non-crystalline HfO₂ with 6.7 surface OH groups per square nanometer, HfCl4 adsorbed on a full inhibitor layer of trimethoxy(phenyl)silane (bound by SiPh(OMe)3 + H* → SiC8H11O2* + CH4O; 2.5 per nm²), 1.19 nm² cell by r2SCAN+rVV10 (remark: one patch of a glass that a learned potential made) -> closest Hf···O contact, Hf of the molecule to O of an inhibitor 2.30 Å, height of the precursor Hf atom above the topmost heavy atom of the undisturbed layer -0.4 Å, total Bader charge of the adsorbed molecule -0.08 e
α-germanium, substitutional yttrium, charge -1, Y relaxed off the site, no free-carrier scattering, 1e20 defects/cm³ by HSE06 (partly with r2SCAN force constants) + T-matrix and Boltzmann transport (remark: the same calculation in r2SCAN missed its lab check on dopants that give free carriers; from a small supercell, whose images affect the defect strongly; rough, as an atom is too loosely held to be harmonic) -> mode-averaged phonon-defect scattering rate at ν = 0.5 THz 0.32 ns⁻¹, mode-averaged phonon-defect scattering rate at ν = 1 THz 94 ns⁻¹, mode-averaged phonon-defect scattering rate at ν = 1.5 THz 41 ns⁻¹, mode-averaged phonon-defect scattering rate at ν = 2 THz 130 ns⁻¹, mode-averaged phonon-defect scattering rate at ν = 3 THz 100 ns⁻¹, mode-averaged phonon-defect scattering rate at ν = 4 THz 80 ns⁻¹
Si-terminated (210) surface of TiSi (indexed with b < c < a) with a layer of adsorbed Cl atoms, 0.97 nm² cell by r2SCAN+rVV10//rev-vdW-DF2 (remark: not checked against measurements) -> average formation energy per adsorbed species at 1.0 per square nanometre, relative to Cl₂ in the gas phase -2.45 eV, average formation energy per adsorbed species at 2.1 per square nanometre, relative to Cl₂ in the gas phase -2.44 eV, average formation energy per adsorbed species at 3.1 per square nanometre, relative to Cl₂ in the gas phase -2.40 eV, average formation energy per adsorbed species at 4.1 per square nanometre, relative to Cl₂ in the gas phase -2.38 eV, average formation energy per adsorbed species at 6.2 per square nanometre, relative to Cl₂ in the gas phase -2.25 eV, average formation energy per adsorbed species at 7.2 per square nanometre, relative to Cl₂ in the gas phase -2.19 eV
SiCl overlayer on NiSi(111) with both Ni and Si exposed, 1.16 nm² cell by optB88-vdW//rev-vdW-DF2 (remark: not checked against measurements; at best metastable in rev-vdW-DF2) -> integral formation energy per adsorbate at 10.4 nm⁻² coverage, vs. SiH₄(g), HCl(g) and H₂(g) -0.87 eV
amorphous SiO₂ surface carrying 4.1 × 10¹⁴ OH/cm², band of the rock of CH3 bonded to Si (the highest in wavenumber of 3 such; 2 modes per cell) at the reacting site after the step O-H* + SiMe3Cl → O-SiMe2Cl* + CH4, 1.5 nm² cell by rev-vdW-DF2 (remark: such values missed their lab check in r2SCAN+rVV10; one small patch, and a learned potential made the glass; the product may have lower forms) -> intensity-weighted mean harmonic frequency 822 cm^-1
amorphous InGaZnO_x (In/Ga/Zn molar ratio 5/1/6), Zn atom (bonded to 4 O; 3.76 Å from the defect) at interstitial H (charge -1; as H on metal; nearest metals Zn at 1.7 Å, Zn at 1.7 Å, Ga at 2.8 Å, Zn at 3.0 Å and In at 3.1 Å) by r2SCAN (remark: such values missed their lab check; a learned potential made the glass; usually not the lowest form at this charge) -> C_Q (e²qQ/h) of ⁶⁷Zn 25.3 MHz, asymmetry parameter of the nuclear quadrupole interaction 0.66
bare β-Si₃N₄ (0001) surface, O atom (in C2H3O; bonded to C, and to Si of the surface) of reacted acetic acid (split into C2H3O (on N and Si) and OH (on Si)), coverage 0.67 per nm² by PBEsol ΔSCF on r2SCAN+rVV10 geometries (remark: not checked against measurements; the surface is metastable, as it has a lower form; other products may be lower; less sure, as electrons probably drifted into a level that the hole pulls down) -> O 1s core-level shift with respect to C-bound O in gaseous AcOH 0.72 eV
elemental ruthenium (Ru) (P6₃/mmc, #194), vacancy-mediated jump of one Si solute atom into an adjacent vacant Ru site, 2.64 Å jump with fractional vector 0.33, 0.67, 0.5 by PBEsol (remark: not checked against measurements) -> migration barrier 0.65 eV
gaseous CH2C≡CH, name: propargyl radical by binary-encounter-Bethe (BEB) theory on Hartree-Fock orbitals with an ωB97M-V threshold (remark: not checked against measurements) -> ionization rate constant K_iz for Maxwellian electrons at T_e = 2 eV 2.5e-16 m³/s, ionization rate constant K_iz for Maxwellian electrons at T_e = 3 eV 1.7e-15 m³/s, ionization rate constant K_iz for Maxwellian electrons at T_e = 5 eV 9.9e-15 m³/s, ionization rate constant K_iz for Maxwellian electrons at T_e = 10 eV 4.8e-14 m³/s
hexagonal ZnO (P63mc) with I substituting for 2.78% of the O atoms (1.2×10²¹ cm⁻³), periodic array of neutral dopants, at the undoped r2SCAN lattice by r2SCAN (remark: not checked against measurements) -> direction-averaged linear strain of the lattice at zero stress 0.945 %, relative change in lattice parameter c on relaxing the cell 1.031 %, stress-free strain perpendicular to c 0.902 %, ratio of linear lattice strain to dopant concentration, ε/N 8.04 Å3, calculated lattice-strain contribution to the doping-induced band gap change -0.044 eV
wurtzite AlN with Ga on 33.3% of the cation sites, stress-free, one quasi-random Al32Ga16N48 cell, single domain by r2SCAN (remark: the same calculation in r2SCAN+rVV10 missed its lab check) -> 33 component of the piezoelectric strain tensor d 3.7 pm/V, 31 component of the piezoelectric strain tensor d -1.7 pm/V, 15 component of the piezoelectric strain tensor d -2.8 pm/V, substrate-clamped piezoelectric response d33,f along c 2.88 pm/V
rhombohedral yttrium oxide fluoride (R3̄m, #166), substitutional tungsten impurity at the yttrium site by DD-RSH-CAM -> nearest-neighbour W–O distance, charge state +3 1.78 Å, W off-site displacement, q = +3 0.29 Å, nearest-neighbour W–O distance, charge state +2 1.80 Å, W off-site displacement, q = +2 0.25 Å, nearest-neighbour W–O distance, charge state +1 1.95 Å, W off-site displacement, q = +1 0.16 Å
a-Ga-Zn-O (cation ratio Ga:Zn = 1:5), O atom (bonded to 2 Ga and 2 Zn; 3.05 Å from the defect) at an O vacancy holding one H (charge -1; as H on metal; the missing O was bonded to 1 Ga and 3 Zn; nearest metals Zn at 1.4 Å, Zn at 1.9 Å, Zn at 2.0 Å, Ga at 2.3 Å and Zn at 3.3 Å) by HSE06 on r2SCAN geometries (remark: such values missed their lab check; a learned potential made the glass; it may ionize in a larger cell; metals trap two of the electrons, and in HSE06 such forms are almost never as stable as charge +1) -> ¹⁷O quadrupolar coupling constant C_Q 2.93 MHz
amorphous In-Ga-Zn oxide (In:Ga:Zn = 1:1:4), In atom (with a share of the trapped electrons; neighbours O at 2.15, 2.17, 2.27, 2.36 and 2.53 Å; nearest metal In at 2.90 Å; 3.18 Å from the defect) at interstitial H (charge -1; as a hydroxyl; nearest metals Zn at 2.2 Å, Zn at 2.7 Å, In at 2.7 Å, Zn at 2.7 Å and Zn at 2.8 Å) by r2SCAN (remark: such values missed their lab check, which had only other elements; a learned potential made the glass; it may ionize in a larger cell; metals trap two of the electrons, and in HSE06 such forms are almost never as stable as charge +1) -> C_Q (e²qQ/h) of ¹¹⁵In -203 MHz, asymmetry parameter of the nuclear quadrupole interaction 0.72
Si on C's site near the interface of SiO2 on 4H-SiC(11-20), 2.0 Å into the 4H-SiC from interface 2, at a site bonded to 4 Si by HSE06 (remark: one site in one model; its depth differs with its charge) -> M_tot (spin) for charge state +2 0.00 μ_B, nearest-neighbour distance of the Si atom (Si–O), q = +2 1.602 Å, IAO charge of the Si atom, charge state +2 1.37 e
bare tungsten(110), Mo(CO)6 adsorbed on a full inhibitor layer of ethanol (bound by EtOH → C2H5O* + ½ H2; 6.7 per nm²), less one molecule per cell,, 1.48 nm² cell, gas at 10 Pa by transition-state theory on optB88-vdW//r2SCAN+rVV10 (remark: not checked against measurements; the reference layer relaxed to a lower form; with estimated vibrations) -> log10 of the equilibrium fractional coverage by the intact molecule at 250 °C, ignoring reactions -9.4